Simulation summary

With r2SCAN, we obtain for CaReO4(1 0 0) (P2_1/c, no. 14) a surface energy of 0.7 J/m².

With r2SCAN, we obtain for the (013) surface of LiTh2N3 (Immm) a surface energy of 1.0 J/m².

With r2SCAN+rVV10, we obtain for Sr2CdS3(01-11) (P-3m1, no. 164) a surface energy of 0.7 J/m².

With r2SCAN+rVV10, we obtain for the (30-1) surface of InGaI3 (P21/c) a surface energy of 0.2 J/m².

With r2SCAN, we obtain for AlSb(11-21) (P6_3mc, no. 186) (remark: may be polar) a surface energy of 0.7 J/m².

Calculations on Li8MgNi(0001) (R-3m, no. 166) (non-spin-polarized) with r2SCAN yield a surface energy of 0.5 J/m².

With r2SCAN, we obtain for MoB2(20-21) (P6_3/mmc, no. 194) a surface energy of 2.8 J/m².

Calculations on the (11-1) surface of Sc3Zr4Ir4Cu3Sn3Sb4 (C2) with r2SCAN (remark: may be polar) yield a surface energy of 1.7 J/m².